Calculated properties

According to HSE06 trap levels in a multiphonon trap-assisted tunnelling and Tsu-Esaki device model, isolated zirconium in 6-nm-thick HfO2 atop 1.25-nm-thick SiO2 has a decimal logarithm of the gate current per unit area in amperes per square centimetre of -6.21.